First-principles data

With HSE06-D3(BJ)//r²SCAN+rVV10, we obtain for the etch step (*O)2SiCl2 + HCl(g) + H2O(g) → (*O)SiCl3 + *OH + H2O(g) (HCl breaking the Si-O back bond, with H2O as the proton's relay; once the site has reacted with 1 HCl) on OH-terminated amorphous SiO₂ (4.1 OH nm⁻²) (central Si with r(Si–O) = 1.60, 1.61 Å and r(Si–Cl) = 2.02, 2.04 Å before reaction, scissile bond 1.61 Å, A_cell = 1.45 nm²) (remark: r2SCAN+rVV10 missed its lab check on barriers; a proton is already shared or passed in the adsorbed state; one patch of a glass that a learned potential made; one site of one small amorphous model; the surface is metastable, as it has a lower form) an activation barrier (from the adsorbed state) of 1.02 eV and an overall barrier (largest rise from any state to a later one, desorption included) of 1.07 eV.